Computed values

gas-phase reaction Rh2Cl2(PF3)4 → Rh2Cl2(PF3)3 + PF3 / a collision-limit estimate on ωB97M-V//PBE0-D3(BJ) with Lindemann falloff (remark: not checked against measurements) / log10 of the upper-bound first-order rate constant (s⁻¹) at 300 °C under 100 Pa of N₂ 1.0
gas-phase reaction Nb(CH3)3Cl2 → Nb(CH3)3Cl + Cl / a collision-limit estimate on PBE0-D3(BJ) with Lindemann falloff (remark: not checked against measurements) / log10 of the upper-bound first-order rate constant (s⁻¹) at 300 °C under 100 Pa of N₂ -15.7
gas-phase reaction CH3C(CH3)NCHCH2 → CH3C(CH3)N + CH2CH / a collision-limit estimate on r2SCAN-D4//PBE0-D3(BJ) with Lindemann falloff (remark: not checked against measurements) / log10 of the upper-bound first-order rate constant (s⁻¹) at 300 °C under 100 Pa of N₂ -11.6
gas-phase reaction CH2CNCCH → CH2CN + CHC / a collision-limit estimate on PBE0-D3(BJ) with Lindemann falloff (remark: not checked against measurements) / log10 of the upper-bound first-order rate constant (s⁻¹) at 300 °C under 100 Pa of N₂ -16.2